Ag2CuAl9 [P-3], neutral Ag self-interstitial, 36-atom cell; r2SCAN; largest host-atom relaxation distance: 2.491 Å
In6Al2N5P3 [Cm], neutral N self-interstitial, 32-atom cell; r2SCAN; largest host-atom relaxation distance: 0.494 Å
Ti3IrO [I4/mcm], neutral H interstitial defect, 30-atom cell; r2SCAN; largest host-atom relaxation distance: 0.181 Å
Rb2Pt3S4 [Fmmm], neutral S self-interstitial, 36-atom cell; r2SCAN; largest host-atom relaxation distance: 0.832 Å
RbO8 [P4/mmm], neutral H interstitial defect, 36-atom cell; r²SCAN+D3(BJ) (remark: doubtful: the cell, or its vacuum, may be too small for this result); largest host-atom relaxation distance: 0.560 Å
Y2AgGa9 [P4/mmm], neutral H interstitial defect, 24-atom cell; PBEsol; largest host-atom relaxation distance: 0.520 Å
Rb4MnBr6 [R-3c], neutral O interstitial defect, 44-atom cell; r2SCAN; largest host-atom relaxation distance: 0.971 Å
W3VS5Se3 [P3m1], neutral H interstitial defect, 36-atom cell; r²SCAN+D3(BJ); largest host-atom relaxation distance: 0.066 Å